DFT results

At the r2SCAN level, Cu1 Pd1 Sc3(110) surface (space group P4/nmm) shows a surface energy of 1.27 J/m2.

According to r2SCAN+rVV10, Ag2 Sb1 Tb5(100) surface (space group I4/mcm) has a surface energy of 1.23 J/m2.